Simulation summary

ZnIn2SiN4 (I-42m)
functional: G₀W₀@r2SCAN (with r2SCAN's spin-orbit coupling added)
theoretical lowest direct G₀W₀ quasiparticle gap including SOC: 2.40 eV
theoretical G0W0+SOC direct–fundamental gap difference: 0.18 eV

tetragonal silver aluminium telluride (AgAlTe2) (I-42d, No. 122)
functional: G₀W₀@r2SCAN, before the exciton
theoretical G₀W₀ quasiparticle gap (excitonic effects neglected): 2.30 eV